Experimentally, CdGeO3 (diopside type, C2/c) has a density of 5.7 g/cm³ (direct density measurement). DFT-r2SCAN gives CdGeO3 ilmenite (space group R-3) a theoretical density of 6.83 g/cm³, a decomposition energy ΔEd (compound minus competing phases) of 12 meV atom⁻¹ and an E_coh of 4.33 eV per atom.
DFT-HSE06 predicts that rhombohedral Bi3IrS6 (space group R3) has a calculated smallest direct band-gap energy Eg,dir of 1.50 eV.
r2SCAN+U, with Eu²⁺ and U = 5 eV predicts that trigonal Eu2SeF2 (space group P-3m1) has a r2SCAN+U energy of the lowest unoccupied 4f state of 11.3 eV and an energy position of the topmost occupied 4f state from r²SCAN+U of 0.8 eV.
Measurements on InSe (phase not stated) find a formation enthalpy of -28 kcal/mol (298 K). vdW-DF3-opt2 predicts that InSe (space group P21/c) has a formation energy per atom of -0.4 eV per atom.
DFT-PBE gives rhombohedral GdMg6 (space group R-3m) a mean atomic volume of 24 A^3/atom.
r2SCAN+U+rVV10 gives monoclinic MnTaF8 (space group C2) a calculated smallest direct band-gap energy Eg,dir of 2.81 eV.
DFT-r2SCAN predicts that trigonal Rh3TiTe6 (space group P-31c) has a current spin polarisation (positive for majority spin) of -14 %.
r2SCAN+U gives trigonal Ni7O8 (space group P-3m1) a formation energy per atom of -1.1 eV per atom.
r2SCAN+rVV10 predicts that tetragonal CsMn2AsS (space group I4mm) has a mean atomic volume of 25 A^3/atom.
DFT-r2SCAN predicts that tetragonal Mn6FeCo3 (space group P4/nmm) has a largest local moment of 3.75 μ_B, a μ0M of 0.00 T, a magnitude of the spin polarization at the Fermi level of 0.0 % and a lowest energy among non-FM spin configurations, referenced to FM of -131 meV per magnetic atom.
r2SCAN+D4 predicts that NbSeI3 (space group C2/c) has a theoretical density of 5.29 g/cm³ and a decomposition energy ΔEd (compound minus competing phases) of 2 meV atom⁻¹.
r2SCAN+U predicts that monoclinic Li2CoFe3O6 (space group C2) has a formation energy per atom of -1.7 eV per atom.
DFT-r2SCAN predicts that tetragonal Hf3OsPt4In2 (space group P4/mmm) has a magnetic moment of 0.0 Bohr magnetons per atom.
r2SCAN+rVV10 gives NaTe (space group P21/c) a magnetic moment of 0.0 Bohr magnetons per atom.
Measurements on AgHgSBr (orthorhombic) find a density of 6.59 g/cm³ (X-ray density). r2SCAN+rVV10 gives orthorhombic AgHgSBr (space group Pmc21) a theoretical density of 6.62 g/cm³, a decomposition energy ΔEd (compound minus competing phases) of 9 meV atom⁻¹ and an E_coh of 2.47 eV per atom.
DFT-r2SCAN predicts that hexagonal NdRhSb (space group P-62m) has a mean atomic volume of 22 A^3/atom.
r2SCAN+rVV10 predicts that WCl3 (space group Pm-3m) has a largest local moment of 1.61 μ_B, a μ0M of 0.00 T and a lowest energy among non-FM spin configurations, referenced to FM of -385.1 meV per magnetic atom.
Experiment gives Rb2KAlF6 (elpasolite, Fm-3m) a density of 3.554 g/cm³ (single crystal, 293 K, X-ray density, single-crystal X-ray diffraction). DFT-HSE06 predicts that tetragonal Rb2KAlF6 (space group I-4) has a calculated smallest direct band-gap energy Eg,dir of 8.45 eV, a theoretical density of 3.38 g/cm³ and a decomposition energy ΔEd (compound minus competing phases) of 33 meV atom⁻¹.
r2SCAN+U gives LiTiF4 (space group I41/a) a magnetic moment of 0.2 Bohr magnetons per atom.
DFT-r2SCAN gives cubic Ag3CuF6 (space group Fm-3m) a largest local moment of 1.00 μ_B, a μ0M of 0.00 T and a lowest energy among non-FM spin configurations, referenced to FM of -63.9 meV per magnetic atom.
HSE06, on the structure from r2SCAN predicts that tetragonal CuPN2 (space group I-42d) has an ion-clamped dielectric constant from the HSE06 hybrid functional of 5.44.
G0W0 from r2SCAN predicts that BeSO4 (space group I-43d) has a calculated direct–fundamental quasiparticle gap difference (G₀W₀, electron–hole interaction neglected) of 0.05 eV.
r2SCAN+rVV10 gives Ce2(CN2)3 (space group C2/m) a largest local moment of 0.94 μ_B.
DFT-PBE gives orthorhombic TaPt2 (space group Cmcm) a K0 of 244 GPa.
DFT-HSE06 gives orthorhombic CsHgAlF6 (space group Imma) a calculated smallest direct band-gap energy Eg,dir of 4.58 eV.
DFT-r2SCAN gives Fe3Ir3Ga2 (space group R-3m) a calculated bandgap of 0.0 eV.
r2SCAN+D4 gives orthorhombic HgBrCl (space group Pnma) a mean atomic volume of 30 A^3/atom.
r2SCAN+U+rVV10 gives hexagonal KVCl3 (space group P63/mmc) a largest local moment of 2.42 μ_B and a μ0M of 0.00 T.
r2SCAN+rVV10 predicts that tetragonal Rb4LiCl5 (space group P4/m) has a mean atomic volume of 28 A^3/atom.
DFT-r2SCAN gives orthorhombic CsNa2Sb (space group Pmmn) a magnetic moment of 0.0 Bohr magnetons per atom.
DFT-PBE gives Ni3CuN (space group Pm-3m) a largest local moment of 0.22 μ_B, a μ0M of 0.16 T and a magnitude of the spin polarization at the Fermi level of 17 %.
r2SCAN+U predicts that Cu2NiF6 (space group P21/c) has a calculated bandgap of 1.1 eV.